Relaxed structures from a DFT study of SiHI2 adsorbed on Si-terminated CoSi2(111) precovered with 2.7 Me-amd per nm²

They can include metastable forms and reference structures, such as a clean host or a free molecule. Learned potentials proposed many of the starting structures, and made any amorphous part.

A slab (C16Co48H36N8Si96), relaxed in rev-vdW-DF2 with the first 72 atoms held:
204
Lattice="13.1029 0 0 -6.5515 11.3475 0 0 0 27.5" pbc="T T F"
Si 4.368 0 6
Si 10.919 0 6
Si 1.092 1.891 6
Si 7.643 1.891 6
Si -2.184 3.783 6
Si 4.368 3.783 6
Si 1.092 5.674 6
Si 7.643 5.674 6
Si -2.184 7.565 6
Si 4.368 7.565 6
Si -5.46 9.456 6
Si 1.092 9.456 6
Co 2.184 0 6.772
Co 8.735 0 6.772
Co -1.092 1.891 6.772
Co 5.46 1.891 6.772
Co 2.184 3.783 6.772
Co 8.735 3.783 6.772
Co -1.092 5.674 6.772
Co 5.459 5.674 6.772
Co -4.368 7.565 6.772
Co 2.184 7.565 6.772
Co -1.092 9.456 6.772
Co 5.459 9.456 6.772
Si 0 0 7.544
Si 6.551 0 7.544
Si 3.276 1.891 7.544
Si 9.827 1.891 7.544
Si 0 3.783 7.544
Si 6.551 3.783 7.544
Si -3.276 5.674 7.544
Si 3.276 5.674 7.544
Si 0 7.565 7.544
Si 6.551 7.565 7.544
Si -3.276 9.456 7.544
Si 3.276 9.456 7.544
Si 2.184 0 9.088
Si 8.735 0 9.088
Si -1.092 1.891 9.088
Si 5.46 1.891 9.088
Si 2.184 3.783 9.088
Si 8.735 3.783 9.088
Si -1.092 5.674 9.088
Si 5.459 5.674 9.088
Si -4.368 7.565 9.088
Si 2.184 7.565 9.088
Si -1.092 9.456 9.088
Si 5.459 9.456 9.088
Co 0 0 9.861
Co 6.551 0 9.861
Co 3.276 1.891 9.861
Co 9.827 1.891 9.861
Co 0 3.783 9.861
Co 6.551 3.783 9.861
Co -3.276 5.674 9.861
Co 3.276 5.674 9.861
Co 0 7.565 9.861
Co 6.551 7.565 9.861
Co -3.276 9.456 9.861
Co 3.276 9.456 9.861
Si 4.368 0 10.633
Si 10.919 0 10.633
Si 1.092 1.891 10.633
Si 7.643 1.891 10.633
Si -2.184 3.783 10.633
Si 4.368 3.783 10.633
Si 1.092 5.674 10.633
Si 7.643 5.674 10.633
Si -2.184 7.565 10.633
Si 4.368 7.565 10.633
Si -5.46 9.456 10.633
Si 1.092 9.456 10.633
Si 3.252 1.911 12.136
Si -0.027 3.764 12.146
Si 0.016 7.592 12.148
Si -3.315 9.443 12.141
Si 6.588 0.015 12.163
Si 9.769 1.85 12.197
Si 6.558 3.786 12.185
Si 9.796 5.624 12.155
Si 3.256 5.72 12.168
Si 6.564 7.545 12.192
Si 3.25 9.47 12.206
Si 6.544 11.314 12.182
Co 4.318 0.013 12.874
Co 1.062 1.868 12.911
Co 10.883 3.715 12.912
Co -2.228 7.543 12.87
Co 4.313 3.83 13.009
Co 7.659 5.649 12.977
Co 1.026 5.706 13.014
Co 4.376 7.578 12.993
Co 7.643 9.431 12.954
Co 4.375 11.339 12.971
Co 1.059 9.482 13.118
Co 7.624 1.884 13.157
Si -1.17 9.456 13.448
Si 5.399 1.895 13.491
Si 2.114 3.78 13.492
Si -1.176 5.649 13.483
Si -4.364 11.339 13.638
Si -1.067 1.886 13.713
Si 5.499 5.7 13.717
Si -4.338 7.561 13.706
Si 2.211 7.575 13.694
Si 5.495 9.47 13.735
Si 8.81 0.006 13.82
Si 8.787 3.808 13.811
Si 1.374 1.868 15.228
Si -2.007 3.771 15.234
Si -1.906 7.495 15.163
Si -1.865 11.297 15.169
Si 11.179 0.062 15.313
Si 4.843 3.758 15.279
Si 1.524 5.643 15.277
Si 7.931 5.738 15.306
Si 4.689 7.578 15.344
Si -5.172 9.479 15.278
Si 1.511 9.469 15.421
Si 8.109 1.979 15.465
Co 5.926 1.789 15.634
Co 2.658 3.689 15.633
Co -0.68 5.565 15.641
Co -0.701 9.362 15.597
Co 2.538 0.025 15.906
Co -0.764 1.996 16.027
Co 5.773 5.672 16.037
Co 2.517 7.54 15.979
Co -4.019 7.622 15.997
Co 5.762 9.515 16.027
Co 9.046 0.044 16.161
Co 9.027 3.94 16.183
Si 0.323 0.064 16.645
Si 3.821 1.895 16.576
Si 0.574 3.834 16.639
Si 0.207 7.458 16.56
Si -2.745 9.516 16.639
Si 0.168 11.209 16.649
Si 3.517 5.538 16.687
Si -2.698 5.79 16.743
Si 6.865 7.61 16.703
Si 10.184 1.967 16.842
Si 6.738 3.658 16.8
Si 3.603 9.46 16.764
N 4.068 2.15 18.428
N -0.147 7.378 18.41
H 2.318 1.013 18.463
N 0.947 4.18 18.472
N 3.017 5.398 18.5
N -2.245 6.249 18.538
H 1.542 8.611 18.473
N -2.417 9.888 18.465
N -0.297 11.007 18.478
N 6.187 3.257 18.592
H -1.001 3.437 18.65
H -4.395 9.215 18.572
H 7.969 0.838 18.695
H 4.549 6.813 18.661
H 8.866 5.744 18.807
H 8.159 3.769 18.941
C 5.066 2.732 19.123
C 1.99 4.763 19.104
C -1.157 6.807 19.096
C -1.353 10.429 19.091
C 2.94 1.579 19.176
C 0.91 8.048 19.175
C 7.318 0.219 19.327
C -0.128 3.605 19.298
C 3.972 6.155 19.327
C -3.581 9.474 19.266
C -3.332 5.823 19.424
C 7.228 3.709 19.521
H 2.309 2.351 19.63
H 0.148 2.618 19.711
H 1.569 7.331 19.684
H 4.696 5.497 19.834
H 1.41 10.778 19.758
H 7.009 4.712 19.934
H 9.969 4.834 19.876
H -3.375 8.575 19.867
H 0.504 8.744 19.918
H -3.94 10.274 19.929
H 3.27 0.883 19.959
H 6.919 0.838 20.142
H -0.42 4.27 20.121
H 3.473 6.787 20.077
H -3.536 6.548 20.225
H 7.393 3.007 20.351
C 4.934 2.822 20.634
C 1.993 4.724 20.622
C -1.098 6.814 20.612
C -1.352 10.426 20.609
H 4.906 0.062 21.008
H 3.911 2.656 20.974
H 1.572 3.785 20.999
H 5.259 3.808 20.991
H 3.003 4.832 21.024
H 1.384 5.537 21.047
H -1.474 5.868 21.021
H -0.085 6.974 20.988
H -1.729 7.612 21.032
H -2.05 9.693 21.017
H -0.354 10.21 21.01
H 5.579 2.086 21.14
